First-principles data

Ge5SiN8 (I-4) | PBE | lattice parameter a: 6.854 Å | length of lattice vector c: 6.793 Å
cubic Y2O3 (Ia-3, no. 206), neutral Y vacancy (site 1 of 2), simulation box of 40 atoms | PBE | total spin magnetic moment of the cell: 3 Bohr magnetons | largest local spin magnetic moment μ_spin: 0.353 Bohr magnetons
ScZnAlO4 (R3m, no. 160), (11-20) surface, 6.5 Å slab | PBEsol | avg. NN distance rNN: 1.877 Å | film thickness (nucleus to nucleus): 5.428 Å | separation of the closest pair of atoms: 1.773 Å
ordered In0.5Ga0.5As (Pmn21, no. 31), (100) surface, 12.4 Å slab | r2SCAN | ionization potential: 5.2 eV
InGaAlSb3 (P3m1, no. 156), (11-20) surface, 8.9 Å slab | PBEsol | γ_surf: 0.5 J/m^2
β-Ge3N4 (P63/m), neutral Cu interstitial, 28-atom cell | PBE | maximum host-atom displacement: 0.393 Å
Ge3Si3N8 (R-3m), C substituting for N (next to 3 Ge and 1 Si), 1 in 16 | PBE | ΔE_sub: 3.1 eV
Ti2HfCN2 (Imm2), neutral N vacancy (site 2 of 2), 30-atom cell, from the pure elements | r2SCAN | energy of formation: 3.0 eV
GaAlNP (R3m) | MACE-MPA-0 (machine-learned potential) | bulk modulus B: 88 GPa
NbCu (P63/mmc, no. 194), (11-20) surface, 8.0 Å slab | RPBE (remark: doubtful: it includes the strain energy of another functional's geometry) | γ_surf: 0.9 J/m^2
ScGaP2O8 (P-4, no. 81) | PBE (remark: doubtful) | hole effective mass (harmonic mean over directions): 5.765 m0
CaC2-type LaC2, (110) surface, 14.0 Å slab | LDA | mean density of states in a window of roughly ±0.2 eV centred on EF: 0.326 states/eV per atom
Cd8SSeTe6 (Pmm2), neutral Cd vacancy (next to 1 Se and 3 Te), 32-atom cell, from the pure elements | PBE | energy of formation: 2.7 eV
PbS2 (I4/mcm, no. 140) | HSE06 | computed largest spacing between adjacent energy levels near the Fermi level: 0.500 eV | computed HOMO-LUMO energy gap ΔEHL: 0.500 eV
NbTi3O8 (C2/m, no. 12) | LAK (remark: doubtful) | mean density of states in a window of roughly ±0.4 eV centred on EF: 0.351 states/eV per atom
SrCu2Sb2 (P4/nmm, no. 129) | r2SCAN | volume: 22 Å3/atom